According to MACE-MPA-0 (machine-learned potential), Au on the Pt site in IrPtCuAl intermetallic (space group F-43m, cubic) (1 in 8) has a substitution energy E_sub of 1.00 eV.